Computed values

Ga₂AlP₃ [#8] (at a pressure of 3 GPa) was studied in GGA-PBEsol, where its hole mass (harmonic mean over directions) equals 0.320 m_e.

Within r2SCAN meta-GGA, YScO₄ [#8] (-0.5% (001) biaxial strain) (remark: doubtful) is found to have a hole mass (harmonic mean over directions) of 1.995 m_e.